{"compound": "Ge3Si", "space_group": "C2/m", "method": "PBEsol", "volume [Å³ per atom]": 22.2}